First-principles data

Ba2Cu4Sb3As (P-4m2) by DFT (r2SCAN) → wavelength (dip in reflectance) 640 nm, reflectance (dip in reflectance) 30 %
triclinic Pr6CoBr10 (P-1) by r²SCAN+rVV10 (remark: 4f levels left out) → computed least direct gap 0.43 eV
trigonal BiPdTeO6 (P-31c) by hybrid DFT (HSE06) → sizes of the largest moments within atomic spheres (Pd) 0.58 μB
tetragonal FePdPtCu (I-4m2) by DFT (r2SCAN) → bulk modulus 201 GPa
tetragonal Ti2PdPtCu2Al2 (P-4m2) by DFT (r2SCAN) → mean interband ε2 from 800 to 2500 nm 29
triclinic AgBr2Cl5 (P1) by r²SCAN + SOC → r2SCAN gap with the coupling 1.54 eV
trigonal TlMn3S6 (P-3m1) by r²SCAN+rVV10 → mean Bader charge (Tl) 0.40 e, mean Bader charge (Mn) 1.34 e, mean Bader charge (S) -0.74 e
trigonal Hf2N (P-3m1) by DFT (r2SCAN) → interband ε2 (3 eV) 10, interband ε2 (5 eV) 7.6
orthorhombic Bi2HfF11 (Ibam) by DFT (r2SCAN) → wavelength (dip in reflectance) 550 nm, reflectance (dip in reflectance) 3 %
tetragonal NdPdSb2 (P4/nmm) by DFT (r2SCAN) → electrons per atom (filled shells, Sb 5p) 3.4, band centre from the Fermi level (filled shells, Sb 5p) -2.94 eV
orthorhombic Sr2AuIn2 (Amm2) by DFT (r2SCAN) → permittivity at 633 nm (ε1) -5.5, permittivity at 633 nm (ε2) 7.6
Sr2RhPt3Ge4 (P-4m2) by DFT (r2SCAN) → site moments (Rh) 0.20 μB